Computed values

Task: estimate the hybrid DFT (HSE06) result for an H interstitial near where Al2O3 meets the (110) face of In0.5Ga0.5As (0.3 Å into the amorphous Al2O3 from interface 2, the lower (110) face of In0.5Ga0.5As against Al2O3, bonded to 1 As at charge +1, bonded to 1 As at charge -1) (remark: one site in one model).
Answer: net spin moment (charge state 0) 1 μB, length of the H atom's shortest bond, to As (charge state 0) 1.512 Å, intrinsic atomic orbital (IAO) charge of the H atom (charge state 0) 0.00 e and largest Hirshfeld spin of one atom, on Ga (charge state 0) 0.37 μB